Computed values

wide sample 6 of the contact of amorphous Ti0.50(Si,Ge)0.50 on Si0.5Ge0.5 with Ge replaced by Sb at plane 4, site 6 (2 Ge and 2 Si neighbours)
functional: PET-MAD (a learned potential, unrelaxed)
segregation energy relative to the bulk: -0.152 eV

Se_Si at the a-Ti0.50(Si,Ge)0.50/Si0.5Ge0.5 contact (sample 21, plane 4, site 1, neighbours: 1 Ge, 3 Si)
functional: PET-MAD (a learned potential, unrelaxed)
segregation energy relative to the bulk: -0.135 eV